Computed values

Task: estimate the r2SCAN ΔSCF on r2SCAN+rVV10 geometries result for a Cl atom (bonded to Ti, and to Al of the surface; one of 2 alike) of intact adsorbed TiCl4 on clean a-Al₂O₃ slab (coverage 0.90 per nm²) (remark: its lab check passed, but had no case like this; one small patch, and a learned potential made the glass; at best metastable, as a reacted form is lower).
Answer: Cl 2p3/2 binding energy (referenced to the vacuum level of the adsorbate-free surface, calibrated to one measured line) 205.33 eV

Task: estimate the RPBE on r2SCAN+rVV10 geometries result for a shorted capacitor of tetragonal (P4mm) PbZr0.5Ti0.5O3 (001) between Ru(0001) electrodes (11 cation planes thick, ending in PbO, ordered alloy, hcp Ru strained to fit the film, single domain) (remark: the same calculation in r2SCAN+rVV10 missed its lab check; an interface reacted; includes any change in the interface's bonding).
Answer: change in electron Schottky barrier height on polarization reversal (P away from minus toward the electrode) -0.58 eV

Task: estimate the transition-state theory on HSE06-D3(BJ)//r2SCAN+rVV10 result for the reaction N-H* + SiH3(NiPr2) → N-SiH3* + HNiPr2 (first ligand exchange) on aminated monoclinic HfO2(001), with 3.8 bridging NH2 and 3.8 bridging OH per nm² (1.06 nm² cell) (remark: r2SCAN+rVV10 missed its lab check on barriers; the products lie above the transition state).
Answer: log10 of the first-order rate constant in s⁻¹ for barrier crossing from the adsorbed state at 100 °C 0.7, log10 of the first-order rate constant in s⁻¹ for barrier crossing from the adsorbed state at 200 °C 3.0, log10 of the first-order rate constant in s⁻¹ for barrier crossing from the adsorbed state at 300 °C 4.6 and log10 of the first-order rate constant in s⁻¹ for barrier crossing from the adsorbed state at 400 °C 5.6

Task: estimate the rev-vdW-DF2 result for atomic iridium on the Ir(111) surface precovered with nitrogen at 3.9 atoms/nm² (1.03 nm² cell).
Answer: net Bader charge of the adsorbate 0.34 e, work function shift upon adsorption -0.42 eV and highest adsorbate normal-mode frequency (harmonic approximation) 203 cm⁻¹

Task: estimate the rev-vdW-DF2 result for solid Mo(C12H10N3)2(NtBu)2 (C12H10N3 has SMILES c1ccc(N=N[N-]c2ccccc2)cc1) (molecular crystal, space group P21/c, 4 formula units per primitive cell) (remark: this method missed its lab check on differences between like compounds; this functional's sublimation energies depend on the pseudopotentials).
Answer: static sublimation energy without vibrational contributions 179.5 kJ mol⁻¹, subl. enthalpy (298 K, ΔE_static − 2RT approximation) 174.5 kJ mol⁻¹, rigid-molecule static sublimation energy (in-crystal molecular geometry) 193.3 kJ mol⁻¹ and ΔE_relax (isolated molecule, crystal geometry → optimized geometry) -13.8 kJ mol⁻¹

Q: What does DFT-r2SCAN give for Agᵢ migration in wurtzite beryllium oxide (P6₃mc) (path: the lowest for long-range travel within one plane, charge 0) (remark: a rival form or path lies close; not checked against measurements)?
A: The migration volume (positive if pressure raises the barrier) is 3.6 Å3.

Task: estimate the HSE06-D3(BJ)//r2SCAN+rVV10 result for the ligand transfer F* + AlCl(CH3)2 → Cl* + AlF(CH3)2, which hands Cl to the added Zn atom (originally bonded to 5 F) on ZnF₂(110) with a single ZnF₂ unit added (1.65 nm² cell) (remark: r2SCAN+rVV10 missed its lab check on barriers; a higher saddle may lie on the way).
Answer: intrinsic activation energy (relative to the adsorbed reactant) 0.35 eV, energy of the TS referenced to the separated reactants -2.04 eV and Ea,rev (from the adsorbed products) 0.43 eV

Task: estimate the DFT-r2SCAN result for an O atom (bonded to 1 In, 1 Ga and 2 Zn; 2.82 Å from the defect) at an O vacancy (charge +2; the missing O was bonded to 1 In, 1 Ga and 2 Zn; nearest metals Ga at 2.3 Å, Zn at 2.3 Å, Zn at 2.5 Å, In at 2.6 Å and Zn at 3.1 Å) in amorphous oxide with a metal composition of In:Ga:Zn = 3:2:1 (remark: such values missed their lab check; a learned potential made the glass).
Answer: ¹⁷O quadrupolar coupling constant C_Q -2.65 MHz and asymmetry parameter of the nuclear quadrupole interaction 0.58

Q: What does DFT-HSE06 give for a Si vacancy with added 3 H near the interface of Si3N4 on Si(001) (3.8 Å into the Si from interface 1) (remark: one site in one model; the defect moves or rebonds away from this site; includes a wider rearrangement of the stack; the carrier is trapped on other atoms nearby; not checked against measurements)?
A: The binding energy (positive if bound) relative to 3 separate atoms of interstitial H 8.5 Å into the Si (Fermi level at mid-gap of Si) is 5.81 eV.

Task: estimate the r2SCAN ΔSCF on r2SCAN+rVV10 geometries result for a C atom (in C2H5S; bonded to 3 H and C) of reacted EtSH (split into C2H5S (on Y) and H (on O)) on fluorinated (111) surface of cubic bixbyite Y₂O₃ with 3.1 bridging F atoms per nm² (coverage 0.52 per nm²) (remark: its lab check passed, but had no case like this; other products may be lower).
Answer: C 1s binding energy (referenced to the vacuum level of the adsorbate-free surface, calibrated to one measured line) 289.56 eV

Task: estimate the r2SCAN+rVV10 result for a t-ZrO₂ (101) slab in vacuum (P42/nmc, 6 cation layers) (indexed on a 3.6 × 3.6 × 5.2 Å cell, bare, doped with 1 La for Zr and 1 F for O per 45 Å² cell, dopants in the middle layers) (remark: not checked against measurements).
Answer: mean effective co-ordination number of lanthanum 7.9, mean La–ligand bond length 2.435 Å, ⟨q_Bader⟩ of La 2.16 e, mean number of cations bound to F 3, mean F–ligand bond length 2.260 Å and ⟨q_Bader⟩ of F -0.81 e

Task: estimate the optB88-vdW//rev-vdW-DF2 result for C₂H₄ on Rh(100) (remark: the same calculation in rev-vdW-DF2 missed its lab check on binding energies).
Answer: Gibbs adsorption energy within the harmonic approximation at 200 °C and 10 Pa -0.23 eV, Gibbs adsorption energy within the harmonic approximation at 300 °C and 10 Pa 0.00 eV and Gibbs adsorption energy within the harmonic approximation at 400 °C and 10 Pa 0.24 eV